Calculated properties

| Crystal | Space group | System | experiment | Functional | Remark | Result |
|---|---|---|---|---|---|---|
| NbP27Zr26 | Fm-3m | - | - | r²SCAN | - | formation energy from the elements -1.48 eV/atom |
| ordered ZnTe0.75Se0.25 | P-43m | (110) surface plane | - | r²SCAN | - | surface energy 0.32 J m-2 |
| Ho2Sb4Zn | P-4m2 | - | - | r2SCAN+rVV10 | - | formation energy from the elements -0.78 eV/atom |
| MnN | F-43m | - | MnN (θ, tetragonally distorted rocksalt, I4/mmm): ordered moment = 3.3 μB (for Mn, 298 K, neutron powder diffraction) | r²SCAN | - | maximum local magnetic moment 2.84 Bohr magnetons; magnetization 0.00 T; abs((N_↑ − N_↓)/(N_↑ + N_↓)) at E_F 0.00 %; energy gain of the FM state over the most stable alternative spin configuration -151 meV per magnetic atom |
| Cu3NbSe2Te2 | Cmm2 | (110) surface plane | - | r2SCAN+rVV10 | - | VBM depth below vacuum 4.63 eV |
| CaLaNi2Si2 | P-3m1 | (01-12) surface plane | - | r²SCAN | on (01−12), nearest to La and Ni | energy barrier for NH3 dissociation from the molecularly adsorbed state (r²SCAN) 0.77 eV; transition-state (TS) energy for NH3 splitting at the r2SCAN level -0.02 eV |
| BeHg3Te4 | I-42m | - | - | r²SCAN | - | ρ_calc 7.36 g/cc; E_compound − E_competing phases 18 meV/atom; cohesive energy E_c 2.03 eV/atom |
| C8MoV15 | Cm | - | - | r²SCAN | - | formation energy from the elements -0.54 eV/atom |
| monoclinic LiO3V | - | - | density = 3.0005 g/cm³ (monoclinic) | r2SCAN+rVV10 | - | ρ_calc 3.10 g/cc; E_compound − E_competing phases 14 meV/atom; cohesive energy E_c 5.57 eV/atom |
| La6Mg23Sb | Fm-3m | - | - | r²SCAN | - | net magnetic moment μ 0.00 Bohr magnetons per atom |
| As3PSn2Zn2 | C2 | (30-1) surface plane | - | r²SCAN | - | surface energy 0.73 J m-2 |
| AlLa3Sn3 | Cmcm | - | - | r²SCAN | - | formation energy from the elements -0.73 eV/atom |
| Cu2BeSiSe4 | I-4 | - | - | r²SCAN | - | ρ_calc 5.07 g/cc; E_compound − E_competing phases 3 meV/atom; cohesive energy E_c 3.81 eV/atom |
| OSi2Sr6 | P2_1/c | Zn_i | - | the study of a defect (r2SCAN, against HSE06's band edges) | - | E_f(defect) at E_F = (E_V + E_C)/2 for the most favorable chemical potentials 1.09 eV; interstitial formation energy at mid-gap (elemental reference) 0.69 eV |
| Al2CoMn | P4/mmm | - | - | r²SCAN | - | net magnetic moment μ 0.64 Bohr magnetons per atom |
| Ti4In2CN | P-3m1 | (10-10) surface, slab: large | - | RPBE | - | ΔE_H (RPBE) -0.43 eV |
| Mn2CoAl2B2 | Cmmm | (111) surface | - | r²SCAN | - | ΔE_O* (r2SCAN) -1.167 eV |
| Cu2ZnZr | Fm-3m | (110) surface plane | - | r²SCAN | on (110), O next to Zr, H to Cu and Zr | energy barrier for H2O dissociation from the molecularly adsorbed state (r²SCAN) 0.37 eV; E_ads(dissociated H2O, adjacent fragments, r2SCAN) -2.55 eV; transition-state (TS) energy for H2O splitting at the r2SCAN level -0.731 eV |
| F2N5PS3 | R3m | - | - | DD-RSH-CAM | - | calculated minimum direct energy gap less the fundamental gap with the dielectric-dependent range-separated hybrid DD-RSH-CAM 0.21 eV |
| Al4CoMg | Pmma | - | - | r²SCAN | - | formation energy E_f of the most favorable swap defect between two different elements 1.09 eV |
| AuGe16O48Sn7 | C2 | - | - | r²SCAN | the magnetic order is undecided | net magnetic moment μ 0.01 Bohr magnetons per atom |
| spinel GeNi2O4 | - | - | - | r2SCAN+U+rVV10, at 300 K with vibrations | - | finite-temperature volume V at 300 K (r²SCAN+U, vibrations included) 10.01 A^3/atom |
| wolframite-type MnMoO4 | P2/c | (010) surface | - | r2SCAN+U | - | VBM depth below vacuum 6.05 eV |
| GaGe2NaO6 pyroxene | - | - | - | r2SCAN+rVV10 | - | ρ_calc 4.94 g/cc; E_compound − E_competing phases -13 meV/atom; cohesive energy E_c 4.94 eV/atom |